Relaxed structures from a DFT study of Fe on Ga's site next to Si on Ga's site in GaN (P63mc)

They can include metastable forms and reference structures, such as a clean host or a free molecule. Learned potentials proposed many of the starting structures, and made any amorphous part.

A periodic cell (FeGa148N150Si, charge +1, net moment 5 μB), relaxed in HSE06:
300
Lattice="15.9242 0 0 -7.9621 13.7908 0 0 0 15.534" pbc="T T T"
Ga -0.014 1.853 0.009
Ga 9.563 1.854 0.007
Ga 1.603 4.603 0.001
Ga 7.955 4.599 0
Ga 11.133 4.577 0.007
Ga -3.187 7.358 0.003
Ga 0.003 7.357 -0.001
Ga -4.779 10.115 0
Ga -1.593 10.114 -0.001
Ga 4.778 10.105 -0.001
Ga -6.373 12.872 0.003
Ga -3.186 12.871 -0.001
Ga 0.001 12.872 0.002
Ga 3.203 12.866 0.008
Ga 6.348 12.869 0.007
N 12.736 1.835 1.784
N -0.005 1.839 1.95
N 3.181 1.838 1.949
N 6.371 1.838 1.949
N 9.557 1.839 1.949
N 11.146 4.592 1.949
N 0 7.355 1.95
N 9.556 7.352 1.949
N 1.594 10.115 1.95
N 7.961 10.115 1.949
N 6.365 12.873 1.949
N -1.59 4.594 1.952
N 1.594 4.597 1.951
N 4.778 4.596 1.951
N 7.962 4.596 1.951
N -3.185 7.355 1.952
N 3.185 7.355 1.951
N 6.37 7.355 1.951
N -4.778 10.113 1.952
N -1.593 10.113 1.951
N 4.777 10.113 1.951
N -6.372 12.871 1.952
N -3.186 12.871 1.951
N 0 12.871 1.952
N 3.187 12.871 1.95
Ga 1.595 0.916 2.59
Ga 4.776 0.919 2.587
Ga 7.957 0.917 2.589
Ga 11.138 0.913 2.567
Ga 14.336 0.914 2.567
Ga 0.009 3.68 2.593
Ga 3.187 3.677 2.589
Ga 6.368 3.677 2.589
Ga 9.547 3.68 2.593
Ga 12.737 3.682 2.564
Ga -1.592 6.444 2.589
Ga 1.594 6.437 2.59
Ga 4.778 6.435 2.588
Ga 7.961 6.436 2.589
Ga 11.147 6.439 2.589
Ga -3.186 9.196 2.59
Ga 0 9.195 2.588
Ga 3.184 9.192 2.589
Ga 6.37 9.192 2.589
Ga 9.554 9.193 2.587
Ga 1.588 11.949 2.59
Ga 4.777 11.943 2.594
Ga 7.965 11.949 2.59
Ga -4.777 11.951 2.59
Ga -1.595 11.951 2.589
N 1.589 0.919 4.539
N 4.776 0.92 4.539
N 7.964 0.919 4.539
N 11.157 0.925 4.513
N 14.32 0.925 4.513
N 0.001 3.676 4.539
N 3.184 3.677 4.541
N 6.37 3.676 4.541
N 9.554 3.677 4.539
N 12.738 3.663 4.511
N -1.594 6.434 4.54
N 1.591 6.435 4.541
N 4.777 6.435 4.54
N 7.963 6.434 4.541
N 11.148 6.432 4.539
N -3.186 9.193 4.541
N 0 9.194 4.54
N 3.185 9.194 4.541
N 6.369 9.194 4.541
N 9.553 9.193 4.539
N -4.779 11.952 4.541
N -1.593 11.952 4.541
N 1.593 11.954 4.54
N 4.777 11.951 4.539
N 7.959 11.954 4.539
Ga -0.003 1.838 5.171
Ga 3.184 1.838 5.178
Ga 6.369 1.838 5.178
Ga 9.556 1.838 5.171
Ga 12.738 1.838 5.18
Ga -1.594 4.594 5.167
Ga 1.594 4.597 5.18
Ga 4.777 4.597 5.177
Ga 7.96 4.597 5.179
Ga 11.147 4.594 5.17
Ga -3.186 7.355 5.178
Ga 0 7.355 5.178
Ga 3.185 7.355 5.177
Ga 6.369 7.354 5.177
Ga 9.554 7.354 5.177
Ga -4.778 10.113 5.177
Ga -1.593 10.113 5.178
Ga 1.592 10.113 5.178
Ga 4.777 10.11 5.179
Ga 7.961 10.112 5.178
Ga -6.37 12.871 5.178
Ga -3.186 12.871 5.178
Ga -0.001 12.871 5.179
Ga 3.186 12.872 5.171
Ga 6.368 12.872 5.171
N -0.004 1.837 7.124
N 3.183 1.838 7.131
N 6.37 1.837 7.131
N 9.557 1.837 7.124
N 12.739 1.838 7.127
N -1.596 4.594 7.122
N 1.59 4.595 7.132
N 4.777 4.596 7.13
N 7.964 4.595 7.132
N 11.149 4.594 7.123
N -3.185 7.353 7.131
N -0.002 7.354 7.131
N 3.184 7.355 7.13
N 6.37 7.355 7.13
N 9.555 7.354 7.13
N -4.778 10.113 7.13
N -1.593 10.113 7.13
N 1.592 10.114 7.131
N 4.777 10.115 7.132
N 7.962 10.114 7.131
N -6.372 12.872 7.131
N -3.186 12.871 7.13
N 0 12.872 7.131
N 3.185 12.874 7.124
N 6.368 12.874 7.124
Ga 1.59 0.919 7.765
Ga 4.776 0.919 7.766
Ga 7.962 0.919 7.765
Ga 11.144 0.918 7.763
Ga 14.333 0.918 7.764
Ga -0.003 3.676 7.764
Ga 3.185 3.677 7.766
Ga 6.369 3.677 7.766
Ga 9.556 3.676 7.764
Ga 12.739 3.679 7.763
Ga -1.593 6.434 7.765
Ga 1.592 6.436 7.765
Ga 4.777 6.435 7.765
Ga 7.962 6.435 7.766
Ga 11.146 6.434 7.765
Ga -3.186 9.194 7.765
Ga -0.001 9.194 7.766
Ga 3.184 9.193 7.766
Ga 6.37 9.193 7.766
Ga 9.554 9.193 7.766
Ga -4.778 11.951 7.765
Ga -1.594 11.952 7.765
Ga 1.593 11.952 7.765
Ga 4.777 11.953 7.765
Ga 7.96 11.952 7.765
N 1.588 0.921 9.722
N 4.776 0.919 9.721
N 7.965 0.921 9.722
N 11.145 0.918 9.718
N 14.331 0.918 9.718
N -0.005 3.675 9.724
N 3.184 3.676 9.72
N 6.369 3.676 9.72
N 9.557 3.675 9.723
N 12.739 3.677 9.718
N -1.593 6.431 9.722
N 1.592 6.435 9.719
N 4.777 6.435 9.719
N 7.962 6.435 9.72
N 11.146 6.431 9.721
N -3.186 9.193 9.719
N 0 9.194 9.72
N 3.184 9.194 9.72
N 6.369 9.194 9.72
N 9.554 9.193 9.72
N -4.779 11.952 9.719
N -1.593 11.952 9.719
N 1.595 11.953 9.722
N 4.777 11.955 9.724
N 7.958 11.953 9.722
Ga 12.738 1.837 10.334
Ga -0.003 1.837 10.357
Ga 3.184 1.838 10.355
Ga 6.369 1.838 10.354
Ga 9.555 1.837 10.358
Ga -1.596 4.596 10.358
Ga 1.593 4.597 10.351
Ga 4.777 4.597 10.353
Ga 7.961 4.597 10.352
Ga 11.148 4.595 10.357
Ga -3.186 7.355 10.352
Ga 0 7.355 10.353
Ga 3.185 7.354 10.353
Ga 6.369 7.354 10.353
Ga 9.554 7.354 10.354
Ga -4.778 10.113 10.354
Ga -1.593 10.113 10.354
Ga 1.592 10.113 10.354
Ga 4.777 10.112 10.352
Ga 7.961 10.113 10.354
Ga -6.37 12.871 10.353
Ga -3.186 12.871 10.354
Ga -0.001 12.87 10.353
Ga 3.184 12.872 10.357
Ga 6.369 12.873 10.357
N -0.014 1.834 12.324
N 3.179 1.837 12.311
N 6.372 1.837 12.311
N 9.566 1.834 12.324
N 12.737 1.835 12.289
N -1.604 4.589 12.327
N 1.59 4.597 12.306
N 4.777 4.596 12.308
N 7.963 4.595 12.307
N 11.154 4.588 12.323
N -3.187 7.354 12.308
N -0.001 7.354 12.309
N 3.185 7.355 12.307
N 6.37 7.355 12.308
N 9.557 7.352 12.311
N -4.778 10.113 12.308
N -1.593 10.113 12.308
N 1.593 10.116 12.31
N 4.777 10.114 12.307
N 7.961 10.116 12.311
N -6.372 12.872 12.309
N -3.186 12.871 12.308
N 0 12.871 12.309
N 3.186 12.882 12.323
N 6.366 12.883 12.324
Ga 1.589 0.917 12.943
Ga 4.776 0.918 12.942
Ga 7.962 0.916 12.942
Ga 11.162 0.926 12.937
Ga 14.312 0.928 12.937
Ga 0.005 3.679 12.939
Ga 3.185 3.677 12.942
Ga 6.368 3.677 12.941
Ga 9.549 3.679 12.941
Ga 12.734 3.653 12.936
Ga -1.595 6.441 12.939
Ga 1.593 6.437 12.941
Ga 4.777 6.435 12.942
Ga 7.961 6.435 12.941
Ga 11.149 6.435 12.942
Ga -3.186 9.195 12.942
Ga -0.001 9.195 12.942
Ga 3.184 9.193 12.941
Ga 6.37 9.192 12.941
Ga 9.555 9.194 12.942
Ga 4.776 11.946 12.941
Ga -4.778 11.952 12.942
Ga -1.594 11.951 12.942
Ga 1.59 11.953 12.942
Ga 7.962 11.954 12.942
N 1.561 0.92 14.899
N 4.775 0.92 14.897
N 7.989 0.921 14.899
N 11.277 0.985 14.949
N 14.191 0.995 14.948
N 12.713 3.499 14.941
N 0.011 3.673 14.894
N 3.186 3.676 14.896
N 6.371 3.675 14.895
N 9.551 3.675 14.895
N -1.6 6.431 14.896
N 1.592 6.436 14.895
N 4.778 6.435 14.896
N 7.965 6.434 14.895
N 11.16 6.408 14.899
N -3.188 9.193 14.897
N 0.003 9.199 14.897
N 3.185 9.196 14.895
N 6.37 9.195 14.895
N 9.553 9.193 14.897
N -4.783 11.955 14.897
N -1.59 11.955 14.897
N 1.607 11.975 14.898
N 4.776 11.95 14.895
N 7.944 11.975 14.899
Ga 3.177 1.839 15.532
Ga 6.374 1.838 15.531
Si 12.73 1.831 15.53
Fe -1.594 4.581 15.529
Ga 4.779 4.596 15.532
Ga 9.557 7.349 15.531
Ga 3.186 7.356 15.532
Ga 6.371 7.355 15.532
Ga 1.597 10.119 15.532
Ga 7.959 10.117 15.532

A periodic cell (FeGa148N150Si, net moment 4 μB), relaxed in HSE06:
300
Lattice="15.9242 0 0 -7.9621 13.7908 0 0 0 15.534" pbc="T T T"
Ga -0.011 1.866 0.001
Ga 9.567 1.853 0.004
Ga 7.959 4.598 0
Ga 11.157 4.563 0
Ga 6.373 7.353 -0.002
Ga -4.78 10.118 0.001
Ga 1.598 10.122 -0.001
Ga 4.778 10.103 0
Ga -6.374 12.871 0.003
Ga -3.188 12.872 -0.001
Ga 0.001 12.872 0.002
Ga 3.202 12.862 0.01
Ga 6.347 12.874 0.006
N 12.731 1.832 1.783
N -0.007 1.842 1.948
N 3.18 1.838 1.948
N 6.37 1.838 1.95
N 9.556 1.839 1.949
N 1.592 4.597 1.948
N 11.142 4.592 1.948
N 6.364 12.873 1.95
N -1.599 4.605 2.031
N 4.778 4.596 1.952
N 7.96 4.596 1.953
N -3.188 7.362 1.955
N 0.001 7.362 1.955
N 3.185 7.355 1.952
N 6.371 7.355 1.952
N 9.555 7.353 1.95
N -4.781 10.117 1.954
N -1.593 10.116 1.952
N 1.595 10.118 1.953
N 4.778 10.112 1.952
N 7.96 10.115 1.951
N -6.373 12.872 1.954
N -3.187 12.872 1.952
N 0 12.872 1.953
N 3.187 12.869 1.953
Ga 1.588 0.923 2.585
Ga 4.773 0.921 2.584
Ga 7.958 0.918 2.588
Ga 11.143 0.917 2.564
Ga 14.333 0.923 2.559
Ga -0.013 3.697 2.584
Ga 3.179 3.68 2.584
Ga 6.367 3.678 2.588
Ga 9.552 3.682 2.589
Ga 12.749 3.696 2.561
Ga -1.594 6.434 2.591
Ga 1.587 6.435 2.583
Ga 4.776 6.435 2.586
Ga 7.963 6.436 2.588
Ga 11.152 6.437 2.584
Ga -3.186 9.195 2.588
Ga -0.001 9.194 2.587
Ga 3.183 9.191 2.588
Ga 6.37 9.191 2.589
Ga 9.555 9.193 2.586
Ga 4.777 11.945 2.593
Ga -4.779 11.953 2.59
Ga -1.595 11.951 2.588
Ga 1.588 11.95 2.591
Ga 7.963 11.951 2.588
N 1.588 0.918 4.538
N 4.776 0.92 4.539
N 7.963 0.92 4.539
N 11.155 0.923 4.513
N 14.318 0.925 4.511
N 0.006 3.674 4.548
N 3.185 3.677 4.539
N 6.369 3.677 4.541
N 9.551 3.677 4.539
N 12.728 3.659 4.524
N 1.592 6.436 4.541
N 4.777 6.436 4.54
N 7.962 6.435 4.541
N 11.147 6.433 4.539
N -3.187 9.197 4.543
N 0.001 9.198 4.542
N 3.185 9.195 4.542
N 6.369 9.194 4.542
N 9.552 9.194 4.54
N -4.78 11.954 4.543
N -1.593 11.954 4.542
N 1.592 11.955 4.542
N 4.776 11.95 4.54
N 7.959 11.953 4.539
N -1.595 6.446 4.554
Ga -0.004 1.841 5.168
Ga 3.182 1.84 5.174
Ga 6.368 1.839 5.177
Ga 9.556 1.839 5.169
Ga 12.737 1.84 5.179
Ga -1.596 4.596 5.153
Ga 1.591 4.597 5.177
Ga 4.775 4.596 5.175
Ga 7.96 4.597 5.178
Ga 11.147 4.593 5.17
Ga -3.186 7.357 5.179
Ga -0.001 7.357 5.178
Ga 3.183 7.354 5.175
Ga 6.369 7.354 5.177
Ga 9.556 7.353 5.176
Ga -4.779 10.114 5.177
Ga -1.593 10.114 5.177
Ga 1.592 10.113 5.178
Ga 4.776 10.111 5.179
Ga 7.961 10.113 5.177
Ga -6.371 12.873 5.176
Ga -3.186 12.873 5.177
Ga -0.002 12.872 5.178
Ga 3.185 12.873 5.17
Ga 6.367 12.875 5.168
N -0.004 1.835 7.123
N 3.183 1.837 7.128
N 6.37 1.838 7.131
N 9.556 1.837 7.123
N 12.737 1.836 7.128
N -1.596 4.595 7.117
N 1.591 4.596 7.132
N 4.777 4.596 7.129
N 7.963 4.595 7.132
N 11.146 4.595 7.126
N -3.188 7.356 7.133
N 0 7.356 7.132
N 3.186 7.356 7.128
N 6.37 7.355 7.13
N 9.554 7.354 7.13
N -4.779 10.114 7.131
N -1.593 10.114 7.13
N 1.593 10.115 7.131
N 4.777 10.115 7.132
N 7.961 10.114 7.131
N -6.372 12.871 7.13
N -3.186 12.872 7.13
N 0 12.872 7.132
N 3.185 12.873 7.124
N 6.368 12.872 7.122
Ga 1.59 0.92 7.763
Ga 4.775 0.919 7.766
Ga 7.963 0.92 7.766
Ga 11.144 0.918 7.764
Ga 14.332 0.917 7.762
Ga -0.006 3.678 7.76
Ga 3.184 3.677 7.764
Ga 6.369 3.677 7.766
Ga 9.556 3.676 7.766
Ga 12.741 3.68 7.76
Ga -1.593 6.432 7.761
Ga 1.592 6.436 7.764
Ga 4.776 6.435 7.765
Ga 7.963 6.435 7.766
Ga 11.146 6.434 7.766
Ga -3.186 9.194 7.766
Ga -0.001 9.194 7.766
Ga 3.184 9.193 7.766
Ga 6.37 9.193 7.766
Ga 9.554 9.193 7.766
Ga -4.779 11.952 7.765
Ga -1.594 11.952 7.766
Ga 1.593 11.952 7.766
Ga 4.777 11.954 7.765
Ga 7.96 11.953 7.765
N 1.59 0.919 9.718
N 4.776 0.919 9.72
N 7.965 0.921 9.723
N 11.144 0.917 9.716
N 14.33 0.915 9.713
N -0.005 3.675 9.719
N 3.186 3.675 9.716
N 6.37 3.676 9.719
N 9.557 3.674 9.723
N 12.74 3.677 9.714
N -1.593 6.431 9.717
N 1.593 6.437 9.714
N 4.777 6.435 9.718
N 7.963 6.434 9.72
N 11.146 6.431 9.72
N -3.185 9.194 9.718
N 0 9.195 9.719
N 3.185 9.194 9.719
N 6.37 9.193 9.72
N 9.554 9.192 9.72
N -4.779 11.952 9.719
N -1.593 11.952 9.72
N 1.595 11.953 9.722
N 4.777 11.954 9.723
N 7.958 11.953 9.721
Ga 12.739 1.838 10.335
Ga 1.592 4.598 10.347
Ga -0.004 1.836 10.353
Ga 3.182 1.839 10.355
Ga 6.369 1.838 10.356
Ga 9.557 1.837 10.361
Ga -1.596 4.596 10.368
Ga 4.776 4.596 10.354
Ga 7.963 4.596 10.354
Ga 11.151 4.594 10.36
Ga -3.184 7.354 10.354
Ga -0.001 7.354 10.353
Ga 3.184 7.353 10.355
Ga 6.37 7.353 10.355
Ga 9.556 7.353 10.357
Ga -4.777 10.112 10.355
Ga -1.593 10.112 10.357
Ga 1.591 10.112 10.355
Ga 4.776 10.111 10.353
Ga 7.962 10.112 10.356
Ga -6.371 12.872 10.354
Ga -3.186 12.871 10.355
Ga -0.001 12.87 10.355
Ga 3.184 12.873 10.359
Ga 6.369 12.874 10.359
N -0.014 1.824 12.308
N 3.179 1.837 12.31
N 6.372 1.837 12.311
N 9.566 1.833 12.325
N 12.737 1.83 12.281
N -1.603 4.589 12.327
N 1.597 4.599 12.293
N 4.779 4.595 12.306
N 7.964 4.594 12.307
N 11.155 4.588 12.318
N -3.189 7.357 12.301
N 0.002 7.356 12.301
N 3.186 7.355 12.307
N 6.371 7.354 12.308
N 9.558 7.351 12.311
N -4.779 10.114 12.307
N -1.593 10.113 12.309
N 1.594 10.117 12.309
N 4.778 10.113 12.307
N 7.961 10.115 12.311
N -6.372 12.87 12.307
N -3.186 12.871 12.309
N 0 12.871 12.309
N 3.186 12.879 12.322
N 6.366 12.879 12.323
Ga 1.585 0.917 12.945
Ga 4.774 0.919 12.944
Ga 7.964 0.917 12.945
Ga 11.166 0.926 12.942
Ga 14.312 0.93 12.938
Ga 0.011 3.673 12.944
Ga 3.182 3.68 12.944
Ga 6.369 3.678 12.944
Ga 9.556 3.68 12.946
Ga 1.589 6.434 12.943
Ga 4.777 6.434 12.944
Ga 7.964 6.434 12.944
Ga 11.156 6.432 12.945
Ga -3.186 9.191 12.947
Ga 0 9.191 12.947
Ga 3.184 9.191 12.944
Ga 6.37 9.191 12.943
Ga 9.556 9.192 12.944
Ga 4.777 11.946 12.943
Ga -4.779 11.951 12.944
Ga -1.594 11.95 12.944
Ga 1.591 11.952 12.944
Ga 7.962 11.954 12.944
Ga 12.738 3.65 12.959
Ga -1.594 6.443 12.963
N 1.567 0.906 14.899
N 4.776 0.92 14.898
N 7.988 0.921 14.9
N 14.187 0.988 14.945
N 12.657 3.456 14.914
N 0.067 3.632 14.853
N 3.198 3.677 14.895
N 6.373 3.676 14.896
N 9.546 3.675 14.897
N 1.593 6.437 14.895
N 4.781 6.436 14.897
N 7.966 6.434 14.897
N 11.162 6.406 14.899
N -1.594 6.517 14.881
N -3.196 9.21 14.898
N 0.012 9.216 14.898
N 3.187 9.195 14.897
N 6.371 9.193 14.896
N 9.552 9.192 14.899
N 4.777 11.945 14.897
N -4.784 11.956 14.897
N -1.59 11.959 14.898
N 1.607 11.975 14.899
N 7.943 11.972 14.9
N 11.266 0.961 14.95
Ga 3.172 1.841 15.527
Ga 6.374 1.839 15.531
Si 12.72 1.832 15.523
Fe -1.58 4.592 15.513
Ga 1.585 4.589 15.524
Ga 4.779 4.595 15.532
Ga 9.566 7.344 15.531
Ga -3.173 7.36 15.532
Ga -0.007 7.361 15.529
Ga 3.181 7.351 15.531
Ga -1.593 10.113 15.531
Ga 7.959 10.116 15.532

A periodic cell (FeGa148N150Si, charge +1, net moment 5 μB), relaxed in DD-r2SCAN (18.4% exact exchange):
300
Lattice="15.8551 0 0 -7.9275 13.7309 0 0 0 15.4707" pbc="T T T"
Ga -0.013 1.844 0.009
Ga 9.521 1.845 0.007
Ga 1.597 4.583 0.001
Ga 4.758 4.577 -0.001
Ga 7.92 4.58 0
Ga 11.084 4.558 0.007
Ga -3.174 7.328 0.004
Ga 0.003 7.327 -0.001
Ga 3.172 7.324 -0.001
Ga 6.343 7.323 -0.002
Ga -4.759 10.072 0
Ga -1.586 10.071 0
Ga 1.59 10.076 -0.001
Ga 4.757 10.062 0
Ga -6.345 12.816 0.003
Ga -3.173 12.816 0
Ga 0 12.816 0.003
Ga 3.188 12.81 0.009
Ga 6.321 12.814 0.008
N 12.68 1.827 1.779
N -0.006 1.832 1.942
N 3.167 1.83 1.941
N 6.343 1.83 1.941
N 9.516 1.832 1.941
N -1.584 4.574 1.947
N 1.587 4.577 1.943
N 4.757 4.576 1.943
N 7.928 4.576 1.943
N 11.098 4.572 1.941
N -3.172 7.323 1.945
N 0 7.324 1.942
N 3.171 7.324 1.943
N 6.343 7.323 1.943
N 9.515 7.321 1.941
N -4.758 10.07 1.944
N -1.586 10.07 1.943
N 1.587 10.072 1.942
N 4.757 10.069 1.943
N 7.926 10.072 1.941
N -6.345 12.816 1.945
N -3.172 12.816 1.943
N 0.001 12.816 1.944
N 3.174 12.816 1.942
N 6.337 12.817 1.941
Ga 1.588 0.913 2.58
Ga 4.755 0.915 2.577
Ga 7.923 0.913 2.579
Ga 11.09 0.91 2.559
Ga 14.274 0.911 2.558
Ga 0.009 3.664 2.584
Ga 3.173 3.661 2.58
Ga 6.34 3.661 2.579
Ga 9.506 3.664 2.583
Ga 12.681 3.666 2.556
Ga -1.585 6.416 2.58
Ga 1.587 6.41 2.58
Ga 4.757 6.408 2.578
Ga 7.927 6.409 2.579
Ga 11.099 6.411 2.579
Ga -3.172 9.157 2.58
Ga 0 9.156 2.578
Ga 3.17 9.153 2.579
Ga 6.343 9.152 2.579
Ga 9.513 9.154 2.577
Ga -4.757 11.9 2.58
Ga -1.588 11.9 2.579
Ga 1.581 11.898 2.581
Ga 4.756 11.892 2.584
Ga 7.93 11.898 2.58
N 1.581 0.916 4.521
N 4.756 0.916 4.521
N 7.93 0.916 4.521
N 11.109 0.921 4.496
N 14.257 0.922 4.495
N 12.683 3.648 4.495
N 0.001 3.661 4.522
N 3.17 3.661 4.523
N 6.342 3.661 4.522
N 9.513 3.661 4.521
N -1.587 6.406 4.522
N 1.584 6.407 4.523
N 4.756 6.408 4.522
N 7.928 6.407 4.522
N 11.1 6.405 4.521
N -3.172 9.153 4.523
N 0 9.154 4.522
N 3.171 9.155 4.522
N 6.342 9.155 4.522
N 9.512 9.153 4.521
N -4.758 11.901 4.523
N -1.586 11.901 4.523
N 1.586 11.903 4.522
N 4.756 11.9 4.521
N 7.925 11.902 4.521
Ga -1.587 4.575 5.148
Ga -0.003 1.831 5.151
Ga 3.17 1.831 5.157
Ga 6.341 1.831 5.157
Ga 9.514 1.831 5.151
Ga 12.683 1.83 5.16
Ga 1.587 4.578 5.159
Ga 4.756 4.577 5.157
Ga 7.925 4.578 5.159
Ga 11.099 4.575 5.151
Ga -3.172 7.324 5.158
Ga 0 7.324 5.158
Ga 3.171 7.323 5.157
Ga 6.342 7.323 5.157
Ga 9.513 7.323 5.157
Ga -4.758 10.069 5.157
Ga -1.586 10.07 5.157
Ga 1.585 10.069 5.158
Ga 4.756 10.067 5.159
Ga 7.927 10.069 5.157
Ga -6.343 12.815 5.158
Ga -3.172 12.816 5.157
Ga -0.001 12.815 5.158
Ga 3.172 12.817 5.151
Ga 6.34 12.817 5.151
N -0.004 1.83 7.096
N 3.169 1.83 7.102
N 6.342 1.83 7.102
N 9.515 1.83 7.095
N 12.683 1.831 7.099
N -1.589 4.575 7.094
N 1.583 4.576 7.103
N 4.756 4.576 7.101
N 7.929 4.576 7.103
N 11.1 4.574 7.095
N -3.172 7.322 7.103
N -0.002 7.322 7.102
N 3.17 7.323 7.101
N 6.342 7.323 7.101
N 9.514 7.322 7.101
N -4.758 10.069 7.101
N -1.586 10.069 7.101
N 1.585 10.071 7.102
N 4.756 10.071 7.103
N 7.927 10.071 7.102
N -6.344 12.816 7.102
N -3.172 12.816 7.101
N 0 12.816 7.102
N 3.171 12.818 7.096
N 6.34 12.818 7.095
Ga 1.583 0.916 7.735
Ga 4.756 0.915 7.735
Ga 7.928 0.916 7.735
Ga 11.096 0.914 7.733
Ga 14.27 0.914 7.733
Ga -0.003 3.661 7.734
Ga 3.171 3.661 7.735
Ga 6.341 3.661 7.735
Ga 9.514 3.66 7.734
Ga 12.684 3.664 7.733
Ga -1.586 6.406 7.734
Ga 1.585 6.408 7.734
Ga 4.756 6.408 7.734
Ga 7.927 6.408 7.735
Ga 11.098 6.406 7.734
Ga -3.172 9.154 7.734
Ga -0.001 9.154 7.735
Ga 3.17 9.154 7.735
Ga 6.342 9.154 7.735
Ga 9.513 9.154 7.735
Ga -4.757 11.9 7.734
Ga -1.587 11.9 7.734
Ga 1.586 11.901 7.734
Ga 4.756 11.902 7.734
Ga 7.926 11.901 7.734
N 1.581 0.917 9.683
N 4.755 0.916 9.681
N 7.93 0.917 9.683
N 11.097 0.914 9.679
N 14.269 0.915 9.679
N -0.005 3.66 9.685
N 3.17 3.661 9.68
N 6.342 3.661 9.68
N 9.515 3.659 9.684
N 12.683 3.662 9.68
N -1.586 6.404 9.683
N 1.585 6.408 9.68
N 4.756 6.408 9.679
N 7.928 6.407 9.68
N 11.098 6.404 9.682
N -3.172 9.153 9.679
N -0.001 9.154 9.68
N 3.17 9.155 9.68
N 6.342 9.154 9.68
N 9.512 9.154 9.681
N -4.758 11.901 9.68
N -1.586 11.901 9.68
N 1.588 11.902 9.682
N 4.756 11.904 9.684
N 7.923 11.902 9.683
Ga -0.003 1.829 10.316
Ga 3.17 1.831 10.313
Ga 6.341 1.831 10.312
Ga 9.514 1.829 10.316
Ga 12.683 1.83 10.294
Ga -1.589 4.576 10.318
Ga 1.586 4.578 10.309
Ga 4.756 4.577 10.311
Ga 7.926 4.577 10.31
Ga 11.099 4.576 10.315
Ga -3.172 7.324 10.31
Ga 0 7.324 10.311
Ga 3.171 7.323 10.311
Ga 6.341 7.323 10.311
Ga 9.512 7.323 10.312
Ga -4.757 10.07 10.312
Ga -1.587 10.07 10.312
Ga 1.585 10.069 10.312
Ga 4.756 10.068 10.31
Ga 7.927 10.069 10.312
Ga -6.343 12.815 10.312
Ga -3.172 12.815 10.312
Ga -0.001 12.815 10.311
Ga 3.17 12.817 10.316
Ga 6.341 12.817 10.316
N 12.682 1.828 12.24
N -0.014 1.826 12.274
N 3.166 1.83 12.261
N 6.344 1.829 12.26
N 9.524 1.826 12.274
N -1.597 4.569 12.278
N 1.584 4.577 12.256
N 4.756 4.576 12.257
N 7.928 4.576 12.257
N 11.105 4.569 12.273
N -3.173 7.323 12.257
N -0.001 7.322 12.258
N 3.171 7.324 12.257
N 6.342 7.323 12.257
N 9.515 7.321 12.26
N -4.758 10.07 12.258
N -1.586 10.069 12.258
N 1.586 10.073 12.26
N 4.756 10.071 12.257
N 7.926 10.073 12.26
N -6.345 12.816 12.259
N -3.172 12.816 12.258
N 0 12.816 12.258
N 3.173 12.826 12.273
N 6.338 12.827 12.274
Ga 1.582 0.913 12.891
Ga 4.755 0.915 12.89
Ga 7.927 0.913 12.89
Ga 11.113 0.922 12.885
Ga 14.251 0.924 12.885
Ga 12.678 3.638 12.883
Ga 0.006 3.663 12.886
Ga 3.171 3.662 12.89
Ga 6.34 3.661 12.889
Ga 9.507 3.663 12.889
Ga -1.588 6.414 12.886
Ga 1.586 6.409 12.889
Ga 4.757 6.408 12.89
Ga 7.927 6.408 12.889
Ga 11.101 6.408 12.89
Ga -3.172 9.156 12.89
Ga -0.001 9.156 12.89
Ga 3.17 9.153 12.889
Ga 6.342 9.153 12.889
Ga 9.513 9.154 12.89
Ga -4.757 11.9 12.89
Ga -1.587 11.9 12.89
Ga 1.583 11.902 12.89
Ga 4.755 11.895 12.889
Ga 7.928 11.902 12.89
N 1.555 0.916 14.839
N 4.754 0.916 14.836
N 7.954 0.917 14.838
N 0.014 3.656 14.832
N 3.172 3.66 14.835
N 6.343 3.659 14.835
N 9.509 3.659 14.835
N -1.593 6.409 14.833
N 1.585 6.409 14.835
N 4.757 6.408 14.836
N 7.93 6.406 14.835
N 11.112 6.381 14.838
N -3.174 9.155 14.836
N 0.003 9.161 14.836
N 3.171 9.157 14.835
N 6.343 9.156 14.835
N 9.512 9.153 14.836
N -4.762 11.904 14.836
N -1.583 11.903 14.836
N 1.6 11.923 14.838
N 4.756 11.899 14.835
N 7.91 11.923 14.838
N 11.226 0.98 14.888
N 14.131 0.991 14.887
N 12.655 3.485 14.879
Ga 3.163 1.831 15.469
Ga 6.346 1.83 15.469
Si 12.674 1.823 15.468
Fe -1.587 4.562 15.465
Ga 9.516 7.318 15.469
Ga 7.924 10.074 15.469
